compound & space group & system & functional & remark & result & expt. \\
\hline
C4 Cd1 N8 Sr3 & R-3m & - & WC & doubtful: it includes the strain energy of another functional's geometry & formation energy referenced to the R-3m phases of CdCN2 and SrCN2 15.99 meV per atom & - \\
PbWF6 & P312 & - & r²SCAN+SOC & - & cell volume per atom 17.1 Å³ per atom & - \\
Ag2 Si1 Te3 & P2_1/c & - & mTASK & - & calculated bandgap 1.17 eV & - \\
InAlTe2 & R-3m & - & PBEsol & without LO-TO splitting & ω_max(Γ) 254 1/cm & - \\
Al1 Au1 Zr1 & F-43m & under biaxial strain of -1% in the (001) plane & HSE06 & - & calculated bandgap 0.78 eV & - \\
Mg5 Se4 Te1 & R3m & - & r²SCAN & - & theoretical density 3.389 g/cm³; ⟨dNN⟩ 2.592 Å; lattice parameter a 4.275 Å; c 52.47 Å; ⟨dNN⟩ (Mg site, 4-fold coordination) 2.622 Å & - \\
Ca1 Mg5 P4 & P-3m1 & - & PET-MAD-S 1.6 (machine-learned potential) & - & elastic stiffness c44 39.76 GPa; Poisson's ratio (Voigt–Reuss–Hill average) 0.237; longitudinal wave velocity of the polycrystalline aggregate 6.970 km/s; polycrystalline shear wave velocity 4.093 km/s; Debye temperature (elastic) 493.9 K & - \\
B2 O6 Pb1 Sn1 & R-3 & - & PBEsol & - & bulk modulus 118 GPa & - \\
wurtzite InN & - & [1-100]–[11-20] shear strain: +1.8% & PBEsol on HSE06 bands + spin-orbit coupling & doubtful & μh (300 K, directional average) 80.83 cm²/Vs & unstrained InN (wurtzite, P63mc): hole mobility = 30 cm²/(V s) (300 K) \\
Ag1 Ga2 Pd1 Ti2 & P-6m2 & - & PBEsol & - & resistivity–mean free path product in the basal plane 25.12 10⁻¹⁶ Ω m²; (ρλ)_c 4.388 10⁻¹⁶ Ω m²; Poisson's ratio (Voigt–Reuss–Hill average) 0.318; longitudinal wave velocity of the polycrystalline aggregate 5.219 km/s; polycrystalline shear wave velocity 2.698 km/s; Debye temperature (elastic) 362.0 K & - \\
Cu2 Ir2 Ni1 & C2/m & - & PET-OMat-S (machine-learned potential) & - & bulk modulus 217 GPa & - \\
Al1 Pt3 & Fm-3m & in the Cu3Al lattice & PET-OMat-S (machine-learned potential) & without LO-TO splitting & ω_max(Γ) 346 1/cm & - \\
Au1 In1 Ti1 & F-43m & - & r²SCAN & - & calculated bandgap 0.53 eV & - \\
Al1 Ta1 W6 & P4/mmm & - & HSE06 & - & calculated bandgap 0.00 eV & - \\
Ca1 Cl1 N1 Sr1 & P6_3mc & - & r²SCAN & - & wavenumber of the lowest-lying optical phonon at the Brillouin zone centre (negative if imaginary) 50.82 1/cm; average high-frequency dielectric constant 4.290; directionally averaged long-wavelength refractive index 2.071; ne − no -0.093 & - \\
AgAlSe2 & Pmn21 & - & r²SCAN & - & heat of formation -0.63 eV/atom & - \\
Ba2 Na1 O1 Sb1 & P4/mmm & - & ωB97X & - & cell volume per atom 29.4 Å³ per atom & - \\
r-BN & R3m & -1% strain applied along the [11-20] axis & rev-vdW-DF2 & - & strain energy 2.431 meV per atom; axial stress under uniaxial loading (tensile positive) -8.637 GPa & - \\
CoCrO3 & R-3 & - & MACE-MPA-0 (machine-learned potential) & - & arithmetic mean of the Voigt and Reuss shear moduli 85.83 GPa; isotropic Young's modulus in the Voigt–Reuss–Hill (VRH) scheme 218.8 GPa; Poisson's ratio (Voigt–Reuss–Hill average) 0.275; longitudinal wave velocity of the polycrystalline aggregate 7.152 km/s; polycrystalline shear wave velocity 3.987 km/s; Debye temperature (elastic) 618.1 K & - \\
Au2 Ge2 La1 Zr1 & P-3m1 & - & HSE06 & - & density of states within about 0.2 eV of the Fermi energy 0.480 states/eV per atom; arithmetic mean of the Voigt and Reuss shear moduli 43.35 GPa; isotropic Young's modulus in the Voigt–Reuss–Hill (VRH) scheme 114.3 GPa; elastic stiffness c11 197.3 GPa; elastic stiffness c12 78.66 GPa; elastic stiffness c13 78.58 GPa & - \\
Si4 Ta1 Ti3 & Pmm2 & - & rSCAN & doubtful: it includes the strain energy of another functional's geometry & heat of formation -0.42 eV/atom & - \\
Si1 Ta1 & I4_1md & - & RPA@r²SCAN & - & heat of formation -0.11 eV/atom & - \\
TaW3CN3 & Pmm2 & - & PET-OMat-S (machine-learned potential) & - & bulk modulus 362 GPa & - \\
As1 Ga1 In1 Sb1 & R3m & - & PBEsol & - & heat of formation -0.08 eV/atom & - \\
Ga3AlAsP3 & Pm & - & MACE-MPA-0 (machine-learned potential) & without LO-TO splitting & ω_max(Γ) 407 1/cm & - \\
N3 Rb1 & R-3m & in the KN3 lattice & GW (G0W0@HSE06) & - & calculated bandgap 7.14 eV & - \\
zinc-blende BP & F-43m & +2% uniaxial strain along [110], other dimensions held & LDA & - & calculated bandgap 1.05 eV & unstrained BP (F-43m): band gap = 2.0 eV (298 K) \\
Cl2 F4 In1 Tl1 & C2/m & - & r²SCAN & - & wavenumber of the lowest-lying optical phonon at the Brillouin zone centre (negative if imaginary) 61.93 1/cm; average high-frequency dielectric constant 3.131; directionally averaged long-wavelength refractive index 1.770 & - \\
paraelectric BaAl2O4 & - & +0.75% strain applied along the [1-100] axis & rigid-ion Morse (force field) & - & wavenumber of the lowest-lying optical phonon at the Brillouin zone centre (negative if imaginary) 53.16 1/cm & - \\
Br1 H1 Na2 O1 & P2_1/m & - & PBEsol & - & bulk modulus 26 GPa & - \\
CsCl-type VRu & - & - & HISS & - & density of states within about 0.2 eV of the Fermi energy 1.111 states/eV per atom; average Fermi velocity 4.313 10⁵ m/s & - \\
NaSc2NbO6 & R3 & - & PBEsol & - & harmonic average of the effective mass of holes over crystal directions 2.361 m₀; arithmetic mean of the Voigt and Reuss shear moduli 62.28 GPa; isotropic Young's modulus in the Voigt–Reuss–Hill (VRH) scheme 161.6 GPa; elastic stiffness c11 245.4 GPa; elastic stiffness c12 119.7 GPa; elastic stiffness c13 71.06 GPa & - \\